manganese mononitride (MnN) (space group I4/mmm, #139), -1% biaxial strain in the (001) plane by DFT-LDA => volume 7.9 Å³ per atom
Sn3As4 (space group P-43m), at 3 GPa by DFT (r2SCAN) => volume 26.4 Å³ per atom
Li2 Mg1 S4 Si1 (space group P1, #1) by PET-MAD-S 1.6 (machine-learned potential) => volume 20.9 Å³ per atom
TaNbFe (space group Fmmm) by DFT (PBEsol) => volume 15.2 Å³ per atom